Calculated properties

Q: What does r²SCAN+rVV10 give for Cu6InGe (space group P4/mmm)?
A: The electronic density of states near the Fermi level (within about 0.2 eV) is 0.281 states/eV per atom.

Q: What does r2SCAN meta-GGA give for Ni3HgAlGa (space group Pmmm)?
A: The atomic volume is 13 A^3/atom.

Task: estimate the HSE06+D3 result for CSe2 (space group Cmce) (at 2 GPa).
Answer: calculated band gap E_g 2.5 eV

Task: estimate the HSE06 hybrid DFT result for Pt4NiCu3 (space group P4/mmm).
Answer: magnetization M 0.2 μB per atom